Calculated properties

At the PET-OMAD-S (machine-learned potential) level, ordered Sr0.7Ca0.3 [C2/m] shows a bulk modulus B0 of 13 GPa. At the GGA-PBEsol level, Ti2V2C3 [C2/m] shows an electronic density of states near the Fermi level (within about 0.2 eV) of 0.404 states/eV per atom, an isotropic shear modulus μ (Hill approximation) of 156.1 GPa, a VRH Young's modulus of 377.9 GPa, a Poisson's ratio (Hill) of 0.210, a polycrystalline longitudinal elastic wave velocity vl of 9.001 km s⁻¹ and a speed of sound (shear waves, polycrystal) of 5.451 km s⁻¹. At the HSE06 level, a neutral As vacancy (site 4 of 4) in In7GaAs8 [Cmm2] (32-atom cell) shows a computed widest band gap in the vicinity of the Fermi level of 0.819 eV and a computed E_LUMO − E_HOMO of 0.000 eV. At the r²SCAN level, neutral antisite Si on the Pt sublattice in TiPtSi [Pnma] (24-site supercell) shows an average nearest-neighbor outward relaxation at the defect site of -0.033 Å and a displacement d_max of the most displaced host atom of 0.170 Å. According to SG4, neutral antisite Te on the Bi sublattice (next to 2 Se and 4 Te) in a sheet of Bi2Sb4SeTe8 (30-site supercell) (remark: doubtful) has an electron work function of 4.54 eV. According to HSE06, a Zr dopant on a Nb site in Nb2Zn3Ga [R-3m] (substituted fraction x = 1/8) has a ΔE_sub of -0.26 eV. According to PET-MAD-S 1.6 (machine-learned potential), the Ba4SbBr5(010) surface [C2/m] (film thickness 4.9 Å) has a surface energy of 0.26 J/m^2. According to rev-vdW-DF2, a Pt dopant on a Si site in gupeiite (triiron silicide) (substituted fraction x = 1/8) has an electronic density of states near the Fermi level (within about 0.4 eV) of 0.935 states/eV per atom, a spin polarization near the Fermi level of -9.69 %, a total spin moment per cell of 43.66 μ_B and a highest spin moment of any atom of 2.522 μ_B. According to GGA-PBEsol, HfNi2B2 [I4/mmm] has a cell volume per atom of 10.0 Å3/atom. At the r²SCAN level, CrMn2Si [P4/mmm] shows a formation enthalpy of -0.02 eV per atom. At the GGA-PBEsol level, the ScTiSnN(11-20) surface [P6_3mc] (film thickness 7.9 Å) shows an electron work function of 3.44 eV. At the r²SCANh level, a neutral F-site vacancy (6-fold site) in CsK2PdF5 [P4/mbm] (36-site supercell) shows a computed widest band gap in the vicinity of the Fermi level of 2.908 eV, a computed E_LUMO − E_HOMO of 2.908 eV, a total spin moment per cell of 1 μ_B and a highest spin moment of any atom of 0.660 μ_B. According to PET-OMAD-S (machine-learned potential), Sc2PdCu [P4/mmm] has an isotropic shear modulus μ (Hill approximation) of 41.34 GPa, a VRH Young's modulus of 109.1 GPa, a C11 of 138.2 GPa, a C12 of 81.56 GPa, a C13 of 81.92 GPa and a C33 of 140.8 GPa. According to HSE06, NiSiSe [Pca2_1] (remark: doubtful: it includes the strain energy of another functional's geometry) has a formation enthalpy of -0.37 eV per atom. At the LDA level, RbNa2P [Pmmn] (remark: doubtful: it includes the strain energy of another functional's geometry) shows a formation enthalpy of -0.32 eV per atom. According to MACE-MPA-0 (machine-learned potential), Ag3Zn3Al2 [C2/m] has a bulk modulus B0 of 74 GPa. At the GGA-PBEsol level, a neutral Sr vacancy (site 2 of 2) in Sr3Fe2SnO9 [P-3] (45-atom cell) shows an electronic density of states near the Fermi level (within about 0.4 eV) of 0.266 states/eV per atom, a spin polarization near the Fermi level of -12.32 %, a total spin moment per cell of 21.12 μ_B and a highest spin moment of any atom of 2.918 μ_B. According to rVV10, the (001) surface of MgGaAs [C2] (15.0 Å film) (remark: doubtful: the cell's symmetry or starting geometry may have kept it from a lower structure) has an electronic density of states near the Fermi level (within about 0.2 eV) of 0.040 states/eV per atom. At the vdW-DF3-opt1 level, the (11-20) surface of SrNiAl2 [R3m] (8.4 Å film) shows a computed band gap of 0.00 eV. According to r²SCAN, the Cu3Au-type Pt3Sn(311) surface (film thickness 4.8 Å) has an electron work function of 5.01 eV. At the PET-MAD-S 1.6+D3(BJ) (machine-learned potential) level, a two-dimensional structure of At2Br [C2] (1-layer slab) shows a formation enthalpy of -0.25 eV per atom. At the GGA-PBEsol level, a La dopant on an Y site in YSc2Pd4Zn [R-3m] (substituted fraction x = 1/4) shows an electronic density of states near the Fermi level (within about 0.4 eV) of 0.621 states/eV per atom. According to revPBE0, neutral H in an interstitial position in Tl2HgSiTe4 [I-42m] (32-site supercell) has a computed widest band gap in the vicinity of the Fermi level of 1.100 eV, a computed E_LUMO − E_HOMO of 1.100 eV, a total spin moment per cell of 1 μ_B and a highest spin moment of any atom of 0.348 μ_B. According to GGA-PBEsol, the (110) surface of Ta2Ru3 [I4/mmm] (4.5 Å film) (remark: doubtful) has an electronic density of states near the Fermi level (within about 0.2 eV) of 0.851 states/eV per atom. At the rSCAN level, a neutral S vacancy in Pb2Sn2SSe3 [R-3m] (32-atom cell, from the pure elements) (remark: doubtful: it includes the strain energy of another functional's geometry) shows a ΔEf of 2.48 eV. According to optB88-vdW, neutral antisite Ge on the Si sublattice (site 1 of 5) in ordered RuGe0.125Si0.875 [P4/mmm] (32-atom cell, μi = μi(pure element)) (remark: doubtful: it includes the strain energy of another functional's geometry) has a ΔEf of 0.93 eV. At the r²SCAN+SOC level, a Sn dopant on an Al site (site 1 of 3) in La2PdCu3Al4 [P-4m2] (substituted fraction x = 1/16) (remark: doubtful: it includes the strain energy of another functional's geometry) shows a ΔE_sub of -0.20 eV. At the r²SCAN level, the potassium nitrite(010) surface [P2_1/c] (film thickness 9.5 Å) shows a surface energy of 0.24 J/m^2. At the HSE06+D3(BJ) level, HfSn4Se10 [C2/m] shows a computed widest band gap in the vicinity of the Fermi level of 0.506 eV and a computed E_LUMO − E_HOMO of 0.506 eV. According to HSE06, the Ti2RuAu(110) surface [P4/mmm] (film thickness 6.4 Å) has an electron work function of 4.37 eV. At the PET-MAD-S 1.6 (machine-learned potential) level, the Ag2SnS2Se(100) surface [Cmc2_1] (film thickness 12.2 Å) shows a surface energy of 0.18 J/m^2. According to r²SCAN+rVV10, the AgCuF6(10-10) surface [R-3] (film thickness 6.1 Å) has a net magnetization of 0.12 μ_B/atom.